NaIr2Ga2 (space group P4/mbm) / r2SCAN / intensity reflection coefficient at 450 nm: 49 % / intensity reflection coefficient at 550 nm: 48 % / intensity reflection coefficient at 633 nm: 51 % / intensity reflection coefficient at 650 nm: 52 %
Y4Ag2AuAl (space group R-3m) / r2SCAN / formation enthalpy: -0.5 eV atom⁻¹
ScAgSrTe3 (space group C2/m, no. 12) / r²SCAN+rVV10 / me* (DOS): 0.52 m0 / effective conduction band density of states (300 K): 9.4e+18 per cm³ / energy separation between the two lowest conduction bands: 0.40 eV / hole effective mass: 0.37 m0 / density-of-states mass md* for holes: 0.54 m0 / 300 K effective density of valence-band states NV: 1e+19 per cm³
Co2MgY2 (space group Immm, no. 71) / r2SCAN (remark: metallic, and in good metals electrons carry most of the heat) / Pugh's ductility index (B/G): 2.18 / vl: 4.43 km s⁻¹ / transverse elastic wave velocity vt: 2.37 km s⁻¹ / mean acoustic wave velocity: 2.64 km s⁻¹ / θD: 289 K / minimum phonon thermal conductivity: 0.69 W m-1 K-1